Computed values

According to r2SCAN+rVV10, a surface Rh atom (bonded to 9 Rh, and to N of the adsorbate; 0.2 Å above the adsorbate-free surface's top heavy atom; one of 2 alike) beside the adsorbed product of the step Hf(NMe2)4 → Hf(NMe2)3* + NMe2* on pristine Rh(111) (coverage 1.01 per nm²) (remark: the product may have lower forms) has a smallest bond length d(Rh–Rh) of 2.60 angstrom, a d_max(Rh–Rh) of 2.81 angstrom and a Rh–N bond length to the adsorbate of 2.16 angstrom.